Simulation summary

TiPtSi (titanium platinum silicide) (space group Pnma, no. 62) / r2SCAN meta-GGA / highest mode slope: 3.7 cm-1/GPa / highest mode Gruneisen parameter: 1.67 / least Gruneisen parameter of modes from 50 cm-1: 1.46 / bulk modulus: 203 GPa
Ta3AsP6O24 (space group R3, no. 146) / r2SCAN meta-GGA / elastic constant (C11): 104 GPa / elastic constant (C12): 30.1 GPa / elastic constant (C13): 38.3 GPa / elastic constant (C33): 72.5 GPa / elastic constant (C44): 47.4 GPa / elastic constant (C14): -11.0 GPa